Simulation summary

CuCo$_{2}$Br$_{6}$ (space group C2/c) by r2SCAN+U+rVV10 => mean Bader basin volume (Cu) 13.5 Å³, mean Bader basin volume (Co) 13.8 Å³, mean Bader basin volume (Br) 34.8 Å³
La$_{3}$Pt$_{4}$Si$_{2}$ (space group C2/m) by r2SCAN => mean Bader basin volume (La) 21.0 Å³, mean Bader basin volume (Pt) 26.7 Å³, mean Bader basin volume (Si) 16.1 Å³
NdAgSn (space group P63mc) by r2SCAN => mean Bader basin volume (Nd) 21.6 Å³, mean Bader basin volume (Ag) 24.2 Å³, mean Bader basin volume (Sn) 30.3 Å³
V$_{2}$Mo$_{2}$Al (space group C2/m) by r2SCAN => mean Bader basin volume (V) 11.8 Å³, mean Bader basin volume (Mo) 18.9 Å³, mean Bader basin volume (Al) 11.2 Å³
LSO (Lu$_{2}$SiO$_{5}$) by r2SCAN => mean Bader basin volume (Lu) 12.1 Å³, mean Bader basin volume (Si) 2.8 Å³, mean Bader basin volume (O) 15.1 Å³
Ra$_{2}$PtScO$_{6}$ (space group Fm$\bar{3}$m) by r2SCAN => mean Bader basin volume (Ra) 23.5 Å³, mean Bader basin volume (Pt) 11.7 Å³, mean Bader basin volume (Sc) 8.4 Å³, mean Bader basin volume (O) 12.3 Å³
Sr$_{2}$MgZn$_{7}$ (space group P$\bar{4}$m2) by r2SCAN => mean Bader basin volume (Sr) 19.7 Å³, mean Bader basin volume (Mg) 8.8 Å³, mean Bader basin volume (Zn) 23.0 Å³
Sc$_{3}$MgFe$_{8}$ (space group R3m) by r2SCAN => mean Bader basin volume (Sc) 11.2 Å³, mean Bader basin volume (Mg) 6.0 Å³, mean Bader basin volume (Fe) 17.0 Å³
Nb$_{2}$IrAu (space group P4/mmm) by r2SCAN => mean Bader basin volume (Nb) 13.7 Å³, mean Bader basin volume (Ir) 18.7 Å³, mean Bader basin volume (Au) 20.4 Å³
Pd$_{3}$VSe$_{4}$ (space group P$\bar{4}$3m) by r2SCAN+rVV10 => mean Bader basin volume (Pd) 21.6 Å³, mean Bader basin volume (V) 10.2 Å³, mean Bader basin volume (Se) 29.5 Å³
CeMn2B6 (space group Immm) by r2SCAN => mean Bader basin volume (Ce) 16.6 Å³, mean Bader basin volume (Mn) 8.8 Å³, mean Bader basin volume (B) 8.1 Å³
Gd2O2(CO3) (space group Cmcm) by r2SCAN => mean Bader basin volume (Gd) 14.5 Å³, mean Bader basin volume (C) 3.3 Å³, mean Bader basin volume (O) 13.8 Å³
MgB$_{2}$C$_{2}$ (space group Pnnm) by r2SCAN => mean Bader basin volume (Mg) 5.0 Å³, mean Bader basin volume (B) 3.3 Å³, mean Bader basin volume (C) 17.2 Å³
Ba$_{4}$SrAg (space group C2/c) by r2SCAN => mean Bader basin volume (Ba) 50.8 Å³, mean Bader basin volume (Sr) 79.0 Å³, mean Bader basin volume (Ag) 45.7 Å³
TlAuCl$_{3}$ (space group C2/m) by r2SCAN+rVV10 => mean Bader basin volume (Tl) 32.4 Å³, mean Bader basin volume (Au) 23.0 Å³, mean Bader basin volume (Cl) 26.8 Å³
MnInGaS$_{4}$ (space group R3m) by r2SCAN+rVV10 => mean Bader basin volume (Mn) 13.4 Å³, mean Bader basin volume (In) 14.9 Å³, mean Bader basin volume (Ga) 13.2 Å³, mean Bader basin volume (S) 27.4 Å³
SrSnSi (space group C2/m) by r2SCAN => mean Bader basin volume (Sr) 21.0 Å³, mean Bader basin volume (Sn) 35.7 Å³, mean Bader basin volume (Si) 28.5 Å³
C$_{8}$H$_{16}$I$_{4}$O$_{4}$U (space group P2$_{1}$/c) by r2SCAN+rVV10 => mean Bader basin volume (U) 20.5 Å³, mean Bader basin volume (H) 6.7 Å³, mean Bader basin volume (C) 7.6 Å³, mean Bader basin volume (O) 12.7 Å³, mean Bader basin volume (I) 52.9 Å³
CsTl$_{2}$MgF$_{5}$ (space group Immm) by r2SCAN => mean Bader basin volume (Cs) 33.4 Å³, mean Bader basin volume (Tl) 29.5 Å³, mean Bader basin volume (Mg) 4.4 Å³, mean Bader basin volume (F) 14.6 Å³
Cs$_{2}$KTlBi$_{2}$ (space group Ibam) by r2SCAN+rVV10 => mean Bader basin volume (Cs) 45.6 Å³, mean Bader basin volume (K) 23.4 Å³, mean Bader basin volume (Tl) 31.6 Å³, mean Bader basin volume (Bi) 59.8 Å³
ScIr$_{5}$ (space group Cmmm) by r2SCAN => mean Bader basin volume (Sc) 8.7 Å³, mean Bader basin volume (Ir) 16.0 Å³
K$_{2}$Fe(SeO$_{4}$)$_{2}$·2H$_{2}$O (space group P$\bar{1}$) by r2SCAN+U => mean Bader basin volume (K) 19.6 Å³, mean Bader basin volume (Fe) 9.7 Å³, mean Bader basin volume (H) 1.9 Å³, mean Bader basin volume (Se) 8.4 Å³, mean Bader basin volume (O) 16.7 Å³
ZnSc$_{6}$Se$_{5}$ (space group C2/m) by r2SCAN => mean Bader basin volume (Zn) 28.5 Å³, mean Bader basin volume (Sc) 11.7 Å³, mean Bader basin volume (Se) 29.4 Å³
C26H30N8O6S2 (space group P-1) by r2SCAN+rVV10 => mean Bader basin volume (C) 10.5 Å³, mean Bader basin volume (H) 4.8 Å³, mean Bader basin volume (O) 17.3 Å³, mean Bader basin volume (N) 15.9 Å³, mean Bader basin volume (S) 5.0 Å³